Zn4Rh4MgLi3 (space group Cm, no. 8)
functional: DFT-PBEsol
θ_D from elastic constants: 327.5 K